We ran hybrid DFT (HSE06) on the (0001) Po surface in No. 166 (12.6 Å slab) (remark: doubtful) and found that its DOS within ~0.2 eV of E$_F$ is 0.711 states/eV per atom.